Computed values

Zr2PdSi2 in C2/m / DFT-r2SCAN / C44 109 GPa / C55 98.5 GPa / C66 104 GPa / C15 2.2 GPa / C25 4.0 GPa / C35 5.0 GPa